Simulation summary

Within r²SCAN, an O atom (bonded to 2 In and 2 Ga; 3.89 Å from the defect) at interstitial H (charge +1; as a hydroxyl; nearest metals In at 2.6 Å, Ga at 2.6 Å, In at 2.7 Å, Ga at 2.8 Å and In at 2.8 Å) in non-crystalline In–Ga–Zn oxide with [In]:[Ga]:[Zn] = 2:1:1 (remark: not checked against measurements; a learned potential made the glass; without the cell's charged background, about 0.2 eV higher per unit of positive charge; with the core hole its sign may differ) is found to have a ΔEB(O 1s, initial state) with respect to the pristine-film O average of 0.40 eV and an initial-state ΔBE(O 1s) vs. the same atom without the defect of 0.12 eV. Within r²SCAN, an O atom (neighbours Ga at 1.78 Å (which has 4 O), Ga at 1.89 Å (4 O), Zn at 1.93 Å (4 O); 3.51 Å from the defect) at an O vacancy holding one H (charge -1; as H on metal; the missing O was bonded to 2 In and 1 Zn; nearest metals In at 1.6 Å, In at 1.8 Å, Zn at 2.2 Å, Zn at 2.6 Å and In at 3.4 Å) in low-density amorphous InGaZnO4 (5.24 g/cm³) (remark: not checked against measurements; a learned potential made the glass; metals trap two of the electrons, and in HSE06 such forms are almost never as stable as charge +1; without the cell's charged background, about 0.2 eV higher per unit of positive charge; with the core hole its sign may differ) is found to have a ΔEB(O 1s, initial state) with respect to the pristine-film O average of -0.41 eV and an initial-state ΔBE(O 1s) vs. the same atom without the defect of -0.69 eV. Within r²SCAN, an O atom (bonded to 2 Ga and 1 Zn; 2.76 Å from the defect) at an O vacancy (charge 0; the missing O was bonded to 2 Ga and 1 Zn; nearest metals Ga at 1.4 Å, Ga at 1.6 Å, Zn at 1.7 Å, Zn at 3.3 Å and Zn at 3.4 Å) in amorphous Ga-Zn oxide (Ga:Zn = 1:5) (remark: not checked against measurements; a learned potential made the glass; with the core hole its sign may differ) is found to have a ΔEB(O 1s, initial state) with respect to the pristine-film O average of 0.17 eV and an initial-state ΔBE(O 1s) vs. the same atom without the defect of -0.01 eV. Within r²SCAN, an O atom (bonded to 2 In and 2 Ga; 2.43 Å from the defect) at an O vacancy (charge 0; the missing O was bonded to 1 In and 2 Ga; nearest metals Ga at 1.2 Å, In at 1.9 Å, Ga at 2.1 Å, Ga at 3.3 Å and Zn at 3.4 Å) in non-crystalline In–Ga–Zn oxide with [In]:[Ga]:[Zn] = 2:1:2 (remark: not checked against measurements; a learned potential made the glass; it may ionize in a larger cell; with the core hole its sign may differ) is found to have a ΔEB(O 1s, initial state) with respect to the pristine-film O average of -0.10 eV and an initial-state ΔBE(O 1s) vs. the same atom without the defect of 0.39 eV. An O atom (bonded to 1 Ga and 3 Zn; 3.06 Å from the defect) at interstitial H (charge -1; as H on metal; nearest metals Zn at 1.6 Å, Zn at 1.6 Å, In at 2.7 Å, Zn at 3.1 Å and Zn at 3.2 Å) in non-crystalline In–Ga–Zn oxide with [In]:[Ga]:[Zn] = 1:3:6 was studied in r²SCAN (remark: not checked against measurements; a learned potential made the glass; usually not the lowest form at this charge; includes a lasting rearrangement of the glass; without the cell's charged background, about 0.2 eV higher per unit of positive charge; with the core hole its sign may differ), where its ΔEB(O 1s, initial state) with respect to the pristine-film O average equals 0.21 eV and its initial-state ΔBE(O 1s) vs. the same atom without the defect equals 0.12 eV. An O atom (bonded to 2 In and 2 Zn; 3.07 Å from the defect) at an O vacancy (charge +2; the missing O was bonded to 1 In and 3 Zn; nearest metals In at 2.1 Å, Zn at 2.3 Å, Zn at 2.5 Å, Zn at 2.8 Å and Ga at 3.4 Å) in non-crystalline In–Ga–Zn oxide with [In]:[Ga]:[Zn] = 1:1:2 was studied in r²SCAN (remark: not checked against measurements; a learned potential made the glass; without the cell's charged background, about 0.2 eV higher per unit of positive charge; with the core hole its sign may differ), where its ΔEB(O 1s, initial state) with respect to the pristine-film O average equals -0.23 eV and its initial-state ΔBE(O 1s) vs. the same atom without the defect equals -0.07 eV. An O atom (bonded to 1 Ga and 3 Zn; 3.08 Å from the defect) at an O vacancy holding two H (charge +2; as one H on metal and a hydroxyl; the missing O was bonded to 1 Ga and 2 Zn; nearest metals Ga at 1.8 Å, Zn at 1.9 Å, Zn at 2.9 Å, Ga at 3.3 Å and Zn at 3.4 Å) in non-crystalline In–Ga–Zn oxide with [In]:[Ga]:[Zn] = 1:1:4 was studied in r²SCAN (remark: not checked against measurements; a learned potential made the glass; without the cell's charged background, about 0.2 eV higher per unit of positive charge; with the core hole its sign may differ), where its ΔEB(O 1s, initial state) with respect to the pristine-film O average equals 0.42 eV and its initial-state ΔBE(O 1s) vs. the same atom without the defect equals 0.16 eV. An O atom (bonded to 1 In and 2 Ga; 3.17 Å from the defect) at an O vacancy (charge 0; the missing O was bonded to 1 In and 2 Ga; nearest metals Ga at 1.6 Å, Ga at 1.7 Å, In at 2.2 Å, In at 3.3 Å and Ga at 3.5 Å) in amorphous In-Ga oxide (In:Ga = 1:2) was studied in r²SCAN (remark: not checked against measurements; a learned potential made the glass; with the core hole its sign may differ), where its ΔEB(O 1s, initial state) with respect to the pristine-film O average equals 0.16 eV and its initial-state ΔBE(O 1s) vs. the same atom without the defect equals -0.03 eV.